DFT results

Sc2SeS2 (Immm) was studied in HSE06+D3, where its magnetic moment equals 0.00 μB/atom.

Within optB86b-vdW, mitrofanovite Pt3Te4 (R-3m) is found to have a magnetic moment of 0.00 μB/atom.

Within r²SCAN+U, YCr(BO3)2 (R-3) (remark: the magnetic order is undecided) is found to have a magnetic moment of 0.30 μB/atom.

hexagonal NdAgHg intermetallic (P-6m2, No. 187) was studied in r²SCAN+rVV10 (remark: 4f moments left out; the magnetic order is undecided), where its magnetic moment equals 0.02 μB/atom.